Calculated properties

With r2SCAN, we obtain for NaScSnS<sub>4</sub> (space group P4<sub>1</sub>22) a ΔE<sub>f</sub> of -1.29 eV/atom.